{"formula": "wurtzite aluminum nitride (11-20) surface", "case": "d_slab = 6.3 Å", "xc": "HSE06@PBE", "ionization potential [eV]": 6.75, "lab value": "AlN (P63mc): ionisation energy = 9.5 eV (air-exposed epitaxial film, unchanged after sputter and anneal, synchrotron ARUPS)"}
{"formula": "Cu2SO4", "sg": "Fddd", "case": "sheet, 3 layers", "xc": "PBE0+D3(BJ)-ATM", "ionization potential [eV]": 6.44}
{"formula": "Al4SiO8", "sg": "C2/m", "case": "(001) surface, 22.1 Å film", "xc": "DFT (PBEsol)", "ionization potential [eV]": 6.61}
{"formula": "magnesium zinc oxide (MgZn₂O₃)", "sg": "Cmc2₁", "case": "(110)-oriented surface, d_slab = 9.7 Å", "xc": "DFT (r2SCAN)", "ionization potential [eV]": 5.80}
{"formula": "indium monotelluride (InTe)", "sg": "R3m", "case": "isolated sheet, 1L nanosheet", "xc": "PBE+D3", "remark": "doubtful", "ionization potential [eV]": 5.43}
{"formula": "ordered TlAl₀.₅In₀.₅Se₂ (100) surface", "sg": "I-42m", "case": "d_slab = 4.0 Å", "xc": "rev-vdW-DF2", "ionization potential [eV]": 5.73}
{"formula": "ordered In₀.₅Ga₀.₅S", "sg": "R3m", "case": "isolated sheet, N = 4 layers", "xc": "PBE+D3", "remark": "doubtful", "ionization potential [eV]": 5.16}
{"formula": "vacancy-ordered double perovskite Cs2PtBr6", "sg": "Fm-3m", "case": "(110) surface, 11.3 Å film", "xc": "DFT (r2SCAN)", "ionization potential [eV]": 6.60}
{"formula": "ordered Sc₀.₇₅Al₀.₂₅N (100) surface", "sg": "I4/mmm", "case": "d_slab = 6.6 Å", "xc": "DFT (r2SCAN)", "ionization potential [eV]": 3.73}
{"formula": "cesium rubidium chloride (Cs₅RbCl₆)", "sg": "P-3m1", "case": "(10-10)-oriented surface, d_slab = 12.6 Å", "xc": "DFT (r2SCAN)", "ionization potential [eV]": 5.63}
{"formula": "wurtzite magnesium sulfide (10-10) surface", "sg": "P6₃mc", "case": "d_slab = 13.9 Å", "xc": "DFT (PBEsol)", "ionization potential [eV]": 6.41}
{"formula": "sodium ytterbium sulfide (NaYbS₂)", "sg": "R-3m", "case": "(11-20)-oriented surface, d_slab = 3.9 Å", "xc": "DFT (PBE)", "remark": "4f levels left out", "ionization potential [eV]": 5.78}
{"formula": "In₆TeS₂Se₃", "case": "isolated sheet", "xc": "DFT (PBE)", "remark": "doubtful", "ionization potential [eV]": 5.87}
{"formula": "Ba₂PCl (11-20) surface", "sg": "R-3m", "case": "d_slab = 6.9 Å", "xc": "DFT (PBE)", "ionization potential [eV]": 2.87}
{"formula": "GeSiO4", "sg": "Pc", "case": "(010) surface, 14.1 Å film", "xc": "PBE0@PBE", "ionization potential [eV]": 9.79}
{"formula": "ordered Hf₀.₅Zr₀.₅O₂ (110) surface", "sg": "I4₁/a", "case": "d_slab = 3.6 Å", "xc": "HSE06@PBE", "ionization potential [eV]": 7.25}